DFT results

DFT (r2SCAN) run on Zr2PtZn16 [R3m] finished: volume-normalised absorption cross-section of a small spherical particle in water over 400–700 nm = 11 μm²/μm³, volume-normalised absorption cross-section of a small spherical particle in water over 700–1350 nm = 5.2 μm²/μm³
DFT (r2SCAN) run on Pd3YbB [Pm-3m] finished: volume-normalised absorption cross-section of a small spherical particle in water over 400–700 nm = 21 μm²/μm³, volume-normalised absorption cross-section of a small spherical particle in water over 700–1350 nm = 9.5 μm²/μm³
DFT (r2SCAN) run on Y10Ge3As3 [P-62m] finished: volume-normalised absorption cross-section of a small spherical particle in water over 400–700 nm = 15 μm²/μm³, volume-normalised absorption cross-section of a small spherical particle in water over 700–1350 nm = 6.4 μm²/μm³
DFT (r2SCAN) run on La2ScCu3Ge4 [P-4m2] finished: volume-normalised absorption cross-section of a small spherical particle in water over 400–700 nm = 14 μm²/μm³, volume-normalised absorption cross-section of a small spherical particle in water over 700–1350 nm = 5.3 μm²/μm³
DFT (r2SCAN) run on Hf2Cu2Al3 [Cmcm] finished: volume-normalised absorption cross-section of a small spherical particle in water over 400–700 nm = 13 μm²/μm³, volume-normalised absorption cross-section of a small spherical particle in water over 700–1350 nm = 4.6 μm²/μm³
DFT (r2SCAN) run on Al4AuPtCa2 [Amm2] finished: volume-normalised absorption cross-section of a small spherical particle in water over 400–700 nm = 17 μm²/μm³, volume-normalised absorption cross-section of a small spherical particle in water over 700–1350 nm = 7.4 μm²/μm³
DFT (r2SCAN) run on Pb2Mg2Ba [P4/nmm] finished: volume-normalised absorption cross-section of a small spherical particle in water over 400–700 nm = 11 μm²/μm³, volume-normalised absorption cross-section of a small spherical particle in water over 700–1350 nm = 8.1 μm²/μm³
DFT (r2SCAN) run on Ga13Mg2 [R-3m] finished: volume-normalised absorption cross-section of a small spherical particle in water over 400–700 nm = 7.0 μm²/μm³, volume-normalised absorption cross-section of a small spherical particle in water over 700–1350 nm = 2.5 μm²/μm³